Computed values

a parallel bilayer of WSe2 sliding from AbA BcB to AbA CaC stacking (under a vertical pressure of 2 GPa, sites lettered from the bottom, anions in capitals) was studied in optB86b-vdW (remark: the same calculation in r2SCAN+rVV10 missed its lab check; sensitive to the choice of valence shells), where its width of a shear domain wall (Frenkel-Kontorova model) equals 3.08 nm.
a parallel MoS₂ bilayer whose stacking order changes from AbA BcB to AbA CaC as one layer slides over the other (biaxial strain of +2%, stacking sequence read from the bottom up, capital letters denote anions) was studied in rev-vdW-DF2 (remark: the same calculation in r2SCAN+rVV10 missed its lab check; sensitive to the choice of valence shells), where its width of a shear domain wall (Frenkel-Kontorova model) equals 3.55 nm.
a parallel WS₂ bilayer whose stacking order changes from AbA BcB to AbA CaC as one layer slides over the other (biaxial strain of +1%, stacking sequence read from the bottom up, capital letters denote anions) was studied in DFT (LDA) (remark: the same calculation in r2SCAN+rVV10 missed its lab check), where its width of a shear domain wall (Frenkel-Kontorova model) equals 3.79 nm.